We ran ωB97M-V//PBE0-D3(BJ) on the gas-phase reaction ZrCl3(OiPr) → ZrCl3(OH) + propene (remark: not checked against measurements) and found that its Gibbs energy of reaction at 500 K and 1 bar is -11 kJ/mol.
We ran DFT-PBEsol on randomly distributed substitutional Al on Ni sites in Ni$_3$Al [#221] (5.8 per 100 lattice sites, or 8% of the Ni sites, begun with parallel moments) (remark: any ferromagnetism of this host is weak, and may not be real) and found that its mean size of an atom's magnetic moment is 0.01 μB and its largest size of an atom's magnetic moment is 0.09 μB.
When an antiparallel bilayer of CdI2-type ZnI2 midway between AbC AcB and AbC BaC stacking (sites lettered from the bottom, anions in capitals) is calculated with optB86b-vdW (remark: not checked against measurements; sensitive to the choice of valence shells), the energy relative to AbC AcB stacking is 15.66 meV per unit cell and the interlayer spacing between the facing atomic planes is 3.613 Å.
When an O vacancy near the interface of amorphous Al2O3 on ZnO(11-20) (2.3 Å into the amorphous Al2O3 from interface 2, at a site bonded to 3 Al, Fermi level at the VBM of ZnO, against O2 molecules) is calculated with DFT-HSE06 (remark: one site in one model; a nearby site is lower; a lower state of another sort isn't counted; not converged with the cell's size; a lower structure may be missing; not checked against measurements), the formation energy (charge +2) is 1.19 eV.